DFT results

Mg6In2Ga (Immm) | MACE-MPA-0 (machine-learned potential) | formation energy -0.1 eV per atom
AlTiSiN (P6<sub>3</sub>mc, hexagonal) | SOGGA (remark: doubtful: it includes the strain energy of another functional's geometry) | formation energy -0.5 eV per atom
Rb<sub>5</sub>AgAs<sub>2</sub> (R-3m, rhombohedral) | MS1 (remark: doubtful: it includes the strain energy of another functional's geometry) | formation energy -0.3 eV per atom
Ru<sub>4</sub>Ir<sub>5</sub> (I4/mmm, tetragonal) | r2SCAN | formation energy 0.0 eV per atom
BaRuP (P4/nmm, tetragonal) | PET-MAD-S 1.6 (machine-learned potential) | formation energy -1.0 eV per atom
MnPSe4 (C2/m) | SevenNet-0 (machine-learned potential) (remark: doubtful: it includes the strain energy of another functional's geometry) | formation energy -0.1 eV per atom
LaLuO<sub>3</sub> (R-3, rhombohedral) | PBEsol | formation energy -3.5 eV per atom
M-type terbium tantalate | MACE-MPA-0 (machine-learned potential) | formation energy -3.4 eV per atom
Na<sub>2</sub>LiNb<sub>3</sub>Rh<sub>3</sub>In<sub>3</sub> (Imm2, orthorhombic) | TM (remark: doubtful: it includes the strain energy of another functional's geometry) | formation energy -0.1 eV per atom
K<sub>2</sub>HOBr (P2<sub>1</sub>/m, monoclinic) | PBEsol+D3 (remark: doubtful: it includes the strain energy of another functional's geometry) | formation energy -1.6 eV per atom
KHTe (P1, triclinic) | PBEsol+D3(BJ) (remark: doubtful: it includes the strain energy of another functional's geometry) | formation energy -0.5 eV per atom
Li<sub>3</sub>TaNb<sub>2</sub>Co<sub>3</sub>Al<sub>3</sub> (Imm2, orthorhombic) | PBEsol | formation energy -0.3 eV per atom
Mg3PdAl (Pmmn) | BEEF-vdW (remark: doubtful: it relaxed to a cell whose proportions differ from the given one's by over 8%) | formation energy -0.3 eV per atom
Ba2LaRu6Sb6 (Fmmm) | r2SCAN | formation energy -0.5 eV per atom
Sr<sub>2</sub>BiSbO<sub>6</sub> (R3, rhombohedral) | r2SCAN | formation energy -2.3 eV per atom
Ba<sub>2</sub>Mg<sub>2</sub>AsPO (Cmcm, orthorhombic) | GAM | formation energy -0.9 eV per atom